Simulation summary

SrZrPd2 (space group P4/mmm) | GGA-PBEsol | min. optical phonon freq. at Γ (imag. as negative): 66.13 cm^-1
Pd4AuCu (space group P4/mmm) | EAM (force field) | min. optical phonon freq. at Γ (imag. as negative): 59.64 cm^-1
tetragonal LiRaAgAs2 (space group I-4m2) | GGA-PBEsol | min. optical phonon freq. at Γ (imag. as negative): 39.72 cm^-1
cubic MgPtIn (space group F-43m) | GGA-PBEsol | min. optical phonon freq. at Γ (imag. as negative): 142.1 cm^-1
Ta4W3 (space group Cm) | GGA-PBEsol | min. optical phonon freq. at Γ (imag. as negative): 106.4 cm^-1
rhombohedral In4GaTe3Se2 (space group R3m) | PET-MAD-S 1.6 (machine-learned potential) | min. optical phonon freq. at Γ (imag. as negative): 31.00 cm^-1
rhombohedral Fe3Ni5 (space group R3m) | PET-OMat-S (machine-learned potential) | min. optical phonon freq. at Γ (imag. as negative): 20.39 cm^-1
rhombohedral Sc4PtCu2Al (space group R-3m) | PET-MAD-S 1.6 (machine-learned potential) | min. optical phonon freq. at Γ (imag. as negative): 60.80 cm^-1
V4Cr (space group R-3m) | GGA-PBEsol | min. optical phonon freq. at Γ (imag. as negative): 221.4 cm^-1
RbLi2F3 (space group I4/mmm) | WC | min. optical phonon freq. at Γ (imag. as negative): 67.17 cm^-1
tetragonal Co2Cu2Al (space group I4/mmm) | SevenNet-l3i5 (machine-learned potential) (remark: doubtful: it relaxed to a cell whose proportions differ from the given one's by over 8%) | min. optical phonon freq. at Γ (imag. as negative): 154.4 cm^-1
hexagonal Hf4GeC2P (space group P-6m2) | GGA-PBEsol | min. optical phonon freq. at Γ (imag. as negative): 72.48 cm^-1